Simulation summary

Formula	Symmetry	Case	Method	Remark	Workfunction [eV]
AuNiMn2Sb2	R3m, no. 160	(11-20) face, 6.4 Å thick film	DFT (PBE)	-	4.30
TaSTe	I-4m2, no. 119	(001) face, 10.4 Å thick film	vdW-DF2	-	4.95
SnPb2Se3	I4/mmm, no. 139	(100) face, 6.4 Å thick film	r2SCAN meta-GGA	-	4.19
2-manganese tetraphosphide	-	(010) face, 21.4 Å thick film	DFT (PBEsol)	doubtful	5.16
CuAl	P-6m2, no. 187	(11-20) face, 8.4 Å thick film	DFT (PBE)	-	4.12
Al2NiCo	P4/mmm, no. 123	(110) face, 10.2 Å thick film	r2SCAN meta-GGA	doubtful	4.83
SiWO4	Cmmm, no. 65	(100) face, 6.4 Å thick film	DFT-LDA	-	5.23
FeMnTe2	P-3m1, no. 164	(10-10) face, 10.6 Å thick film	AM05	-	4.45
MoNb	Cmmm, no. 65	(100) face, 6.4 Å thick film	AM05	-	3.19
eta-Sn4Au	Ccce, no. 68	(001) face, 9.8 Å thick film	PW91	-	4.23
Sn2Li5	R-3m, no. 166	(0001) face, 19.8 Å thick film	DFT (PBEsol)	-	3.54
Hf5ZrN6	C2/m	(100) surface, 6.8 Å film	r2SCAN meta-GGA	doubtful	2.13